First-principles data

[r2SCAN+rVV10] CF adsorbed on the Ir(111)(2×2)-O surface with O in fcc hollows at 1/4 ML, coverage 0.98 × 10¹⁴ cm⁻², molecular state (remark: at best metastable, as a reacted form is lower in r2SCAN+rVV10; a bond of the surface opens): net Bader charge on the adsorbate = 0.78 e, work function change on adsorption = 0.13 eV, magnitude of the adsorbate's Hirshfeld spin moment = 0.00 μB
[HSE06] 4H-SiC, Re on the Si site, Wyckoff position 2b, coordinated by 4 C at an average distance of 1.89 Å, chemical potentials referenced to the elemental phases (Δμ_i = 0) (remark: a hybrid suits this metal reservoir poorly; not checked against measurements): formation energy with Fermi level in mid gap = 4.62 eV, most stable charge with Fermi level in mid gap = 1 e, formation energy with Fermi level at valence band top (charge +2) = 2.81 eV, formation energy with Fermi level at valence band top (charge +1) = 3.05 eV, formation energy with Fermi level at valence band top (charge 0) = 4.98 eV, formation energy with Fermi level at valence band top (charge -1) = 7.59 eV
[scalar-relativistic r2SCAN] Cr–Re pair (neutral atoms, isolated), unrestricted formalism, lowest electronic state obtained: expectation value of S² (0.7 Å apart) = 0.89, expectation value of S² (0.8 Å apart) = 0.78, expectation value of S² (0.9 Å apart) = 0.78, expectation value of S² (1 Å apart) = 0.79, expectation value of S² (1.1 Å apart) = 0.80, expectation value of S² (1.2 Å apart) = 0.80
[PBEsol] the coincidence interface of Al3Sc(111) with Si-terminated 3C-SiC(111), matched at 4:13 surface cells, rotated by 13.9°, SiC strained by 4.1% and 4.1% (remark: not checked against measurements; an idealized interface; the partner is strained, as a thick film wouldn't be): work of cleaving inside the Al3Sc, leaving its interfacial layer attached = 2.42 J/m²